An added F atom (bonded to 1 Si at 1.60 Å; 0.4 Å into the amorphous SiO2 from the interface) at a Si dangling bond (backed by three C) with added F (charge 0; 0.2 Å into the 4H-SiC from the interface) in a stack of SiO2 on 4H-SiC(11-20) was studied in HSE06 (remark: one small model of the interface), where its intrinsic-atomic-orbital (IAO) charge of F (ground state) equals -0.52 e.